{"compound": "Be₃Zn₂MgAs₃H₃", "space_group": "R3, No. 146", "method": "PBEsol", "atomic volume [Å^3/atom]": 12.5}